Simulation summary

compound	case	functional	remark	nuclear quadrupole coupling constant C_Q of ⁷¹Ga [MHz]
reduced-density amorphous InGaZnO<sub>4</sub> (ρ = 4.75 g cm⁻³)	Ga atom (bonded to 4 O; 3.23 Å from the defect) at an O vacancy holding one H (charge +1; as H on metal; the missing O was bonded to 2 In and 1 Ga; nearest metals Ga at 1.9 Å, In at 2.1 Å, In at 2.5 Å, Ga at 3.3 Å and In at 3.7 Å)	HSE06 on r²SCAN geometries	such values missed their lab check; a learned potential made the glass	-16.5